The point defect C_{Si} in CoSi₂ (cobalt disilicide) in Fm3̄m, No. 225 was studied in DFT (r2SCAN) (remark: not checked against measurements; may not be converged with the cell's size), where its formation energy relative to the most stable C site in the extreme Co-rich limit, where a native defect has zero formation energy equals 0.60 eV, its formation energy relative to the most stable C site in the extreme Si-rich limit, where a native defect has zero formation energy equals 2.00 eV and its ΔEf relative to the most stable C site (midpoint chemical potentials) equals 1.30 eV.
The model's 3 Mo atoms bonded to seven Mo and three O in the electrode in a stack of monoclinic HfO₂(010) film with Mo(110) top and bottom electrodes and 5.6 × 10¹⁴ cm⁻² of extra oxygen was studied in PBEsol on r2SCAN geometries (remark: atoms' shifts narrowly missed their lab check; one small model of the interface), where its mean initial-state Mo 3d BE shift vs. the mean BE inside the electrode equals 0.53 eV, its minimum initial-state Mo 3d core-level shift relative to the mean line inside the electrode equals 0.44 eV and its maximum initial-state ΔEB(Mo 3d) relative to the mean EB inside the electrode equals 0.58 eV.
the reaction 1/2 [NiCl2]2(g) + 5/4 Si2H6(g) → NiSi2(s) + 1/2 SiCl4(g) + 15/4 H2(g) was studied in RPBE//rev-vdW-DF2 (remark: this method missed its lab check, putting depositions too far uphill), where its electronic energy change of the reaction, ΔE equals -3.11 eV, its reaction Gibbs energy at 200 °C with all gaseous species at partial pressures of 1 bar equals -4.13 eV, its reaction Gibbs energy at 300 °C with all gaseous species at partial pressures of 1 bar equals -4.32 eV and its reaction Gibbs energy at 400 °C with all gaseous species at partial pressures of 1 bar equals -4.51 eV.
Within DFT (r2SCAN), interstitial H in amorphous InGaZnO4 (cooled at 3 K/ps) (168-atom sample no. 3) (remark: a learned potential made the glass; not checked against measurements; the RPA puts such levels lower in energy) is found to have a (+1/-1) CTL below the CBM (minimum-energy site for each charge, hydridic H only at -1) of -1.07 eV.
Al (aluminum) in Fm3̄m, No. 225 (relaxed [100] tensile loading at a fixed hydrostatic pressure of −2 GPa, stress and strain measured from equilibrium at that pressure) was studied in DFT (r2SCAN), where its enthalpy change ΔH at a tensile strain of 1% equals 0.5 meV per atom, its enthalpy change ΔH at a tensile strain of 2.5% equals 2.8 meV per atom, its enthalpy change ΔH at a tensile strain of 5% equals 10.7 meV per atom, its enthalpy change ΔH at a tensile strain of 7.5% equals 23.1 meV per atom, its enthalpy change ΔH at a tensile strain of 10% equals 39.5 meV per atom and its enthalpy change ΔH at a tensile strain of 12.5% equals 59.4 meV per atom.
Within r2SCAN+rVV10, an isolated slab with 2 metal-atom layers built from bulk P21/c ZrO₂ in the (111) orientation (clean surface) (remark: not checked against measurements) is found to have an out-of-plane distance between metal-ion layers 1 and 2, numbered from each free surface and averaged over the two of 2.801 Å.
Within B2GP-PLYP-D3(BJ)//ωB97X-D3(BJ), the gas-phase ion-pair process e⁻ + Ge(NH₂)₄ → Ge(NH₂)₃⁺ + NH₂⁻ + e⁻ (remark: not checked against measurements) is found to have a thermochemical onset at 0 K of 9.13 eV.
Within r2SCAN+rVV10 + SOC, free-standing monolayer BiOCl (remark: such values missed their lab check) is found to have a valence band maximum vs. vacuum of -7.74 eV.
Au diffusion via vacancies in MoSi₂ (molybdenum disilicide) in I4/mmm, No. 139 (Mo sublattice, paired with V_Mo, rich limits at the elemental references or the onset of spontaneous vacancy formation, other compounds not considered) was studied in optB86b-vdW on r2SCAN geometries (remark: the same calculation in r2SCAN missed its lab check; may not be converged with the cell's size; an upper bound; diffusion in real samples may be far faster), where its activation energy of diffusion with equilibrium vacancies, Mo-rich equals 9.13 eV and its activation energy of diffusion with equilibrium vacancies, Si-rich equals 7.76 eV.
Within a collision-limit estimate on CCSD(T)//PBE0-D3(BJ), the gas-phase reaction MgPh2 → MgPh + Ph (remark: not checked against measurements) is found to have a log10 of the upper limit to the high-pressure-limit rate constant (s⁻¹) at 200 °C of -15.1, a log10 of the upper limit to the high-pressure-limit rate constant (s⁻¹) at 300 °C of -9.1 and a log10 of the upper limit to the high-pressure-limit rate constant (s⁻¹) at 400 °C of -4.9.
Within transition-state theory on rev-vdW-DF2//r2SCAN+rVV10, the reaction [C6H6N]* + AlMe2(OiPr) → Me* + [C6H6N]AlMe(OiPr) (AlMe2(OiPr) = isopropoxodimethylaluminium) at a full inhibitor layer of aniline (bound by aniline + OH* → C6H6N* + H2O; 4.5 per nm²) on amorphous Al₂O₃ with 7.2 OH per 100 Å² of surface (A = 1.11 nm², P = 10 Pa) (remark: not checked against measurements; a higher saddle may lie on the way; an unconfirmed saddle; one patch of a glass that a learned potential made; the slab has a lower form; with estimated vibrations) is found to have a log10 of the rate constant from the adsorbed state in s⁻¹ at 250 °C of -20.3.
Pd substituting for Rh at the (110) antiphase boundary in RhAl (rhodium aluminide) in Pm3̄m, No. 221 (R = 1/2[11̄1], after in-plane sliding away from the ideal structure) was studied in DFT (r2SCAN) (remark: not checked against measurements), where its E_seg at the site nearest the fault plane, negative for binding equals -0.713 eV.
Within r2SCAN+rVV10, a surface Mo atom (bonded to 10 Mo, and to As of the adsorbate; level with the adsorbate-free surface's top heavy atom; one of 2 alike) beside reacted AsH3 (split into As (on Mo) and 3 × H (on Mo)) on adsorbate-free Mo(110) (at a coverage of 0.89/nm²) (remark: other products may be lower) is found to have a smallest bond length d(Mo–Mo) of 2.66 Å, a longest Mo–Mo bond of 3.28 Å and a molybdenum–arsenic bond distance to the adsorbate of 2.49 Å.
The point defect Oᵢ in NiAl (nickel monoaluminide) in Pm3̄m, No. 221 (most stable site with zero-point energy, O next to 2 Al and 4 Ni, O taken from H2O with release of H2) was studied in DFT (r2SCAN) (remark: not checked against measurements), where its E_sol (with ZPE) equals 1.72 eV.
an isolated neutral Cl–Sc atom pair (energetically lowest electronic state obtained) was studied in scalar-relativistic r2SCAN, where its energy gap between the two lowest electronic configurations found at 0.15 Å equals 0.49 eV, its energy gap between the two lowest electronic configurations found at 0.2 Å equals 0.02 eV, its energy gap between the two lowest electronic configurations found at 0.25 Å equals 0.22 eV, its energy gap between the two lowest electronic configurations found at 0.3 Å equals 0.77 eV, its energy gap between the two lowest electronic configurations found at 0.35 Å equals 0.19 eV and its energy gap between the two lowest electronic configurations found at 0.4 Å equals 0.87 eV.
gaseous TaI5 (name: tantalum pentaiodide) was studied in binary-encounter-Bethe (BEB) theory on Hartree-Fock orbitals with an ωB97M-V threshold (remark: not checked against measurements; its ionization threshold is unsure; Hartree-Fock's electronic state may differ from DFT's), where its electron-impact total ionization cross section (TICS) at 10 eV equals 0.718 Å², its electron-impact total ionization cross section (TICS) at 12 eV equals 3.30 Å², its electron-impact total ionization cross section (TICS) at 15 eV equals 8.98 Å², its electron-impact total ionization cross section (TICS) at 20 eV equals 16.9 Å², its electron-impact total ionization cross section (TICS) at 30 eV equals 25.2 Å² and its electron-impact total ionization cross section (TICS) at 50 eV equals 29.6 Å².
Within RPBE//rev-vdW-DF2, the reaction cyclo[CCCHCHCHCH]* → CHCHCHCHCC* on Mo/N-terminated β-Mo2N(001) is found to have a reaction barrier measured from the adsorbed reactant of 1.40 eV.
the pre-reaction complex of the gas-phase ligand exchange TaF₅ + SiH(CH₃)₃ → TaHF₄ + SiF(CH₃)₃ (singlet spin state) was studied in ωB97X-D3(BJ), where its distance between the Si and F atoms that become bonded in the reaction equals 3.12 Å and its bond order (Mayer) of the Si–F bond formed on going from reactants to products equals 0.00.
The initial uptake of RuO4 after the inhibitor (dimethylamino)trimethylsilane (100 Pa; a full layer wherever it stays) on bare Cu(111) versus methylated amorphous SiO2 (a model of SiOCH), with 2.8 Si-CH3 and 1.4 OH per nm² (precursor at 10 Pa) was studied in transition-state theory on rev-vdW-DF2//r2SCAN+rVV10 (no better than guessing on published processes) (remark: this method missed its lab check on sticking probabilities; first steps on ideal surfaces, not a film's selectivity; one patch of a glass that a learned potential made; the slab may have a lower form; this approach missed its lab check on selectivity; uptake on Cu(111) may be too high; uptake on SiOCH is rough), where its log10 of the uptake rate ratio of Cu(111) to SiOCH at 150 °C equals 13.4.
Within ωB97M-V//r2SCAN+rVV10, the reaction Ni(en)* + 2 Cl* → Ni vacancy + NiCl2(en)(g) (en = ethylenediamine) at a top Ni atom (originally bonded to 5 Cl) on (101̄4)-oriented NiCl₂ surface (simulation cell with a 1.44 nm² cross-section parallel to the surface) (remark: not checked against measurements) is found to have an E_des of the etch product of 3.35 eV.
Within PBEsol on rescaled r2SCAN geometries, an unsupported nanowire of diameter 1 nm with its axis along [100], made of CuAl₂ (copper dialuminide) in I4/mcm, No. 140 (33 atoms per unit cell, composition Al₂₂Cu₁₁) (remark: this method missed its lab check on elements' work functions; partly reconstructed from the ideal cut) is found to have a work function of 4.46 eV.
the Σ51 (551)[1-10] symmetric tilt grain boundary in fcc Rh was studied in RPBE (remark: the same calculation in r2SCAN missed its lab check), where its interfacial energy of the grain boundary equals 1.187 J/m².
Within B3LYP-D4/C-PCM, the aqueous cleavage of the Si-N bond of Si(OH)3-NH2 (a cluster model of silicon nitride) by F⁻ with NH4⁺ (3 further explicit waters, etchant at 1 mol/L, its parts already together, associative path) (remark: this method missed its lab check; ωB97M-V's Si-N barriers are far below those from measured etch rates) is found to have a G(top) − G(bottom) at 25 °C for the two points that set the ωB97M-V barrier of 43.5 kJ mol⁻¹.
wurtzite AlN with Mg on 4.17% of the cation sites and Ti on 4.17% of the cation sites (stress-free, one quasi-random Al44Mg2Ti2N48 cell, single domain) was studied in hybrid DFT (HSE06) (remark: the same calculation in r2SCAN+rVV10 missed its lab check), where its piezoelectric strain coefficient d33 equals 6.3 pm/V, its piezoelectric strain coefficient d31 equals -2.5 pm/V, its piezoelectric strain coefficient d15 equals -2.5 pm/V and its effective piezoelectric coefficient d33,f of a clamped film along c equals 4.65 pm/V.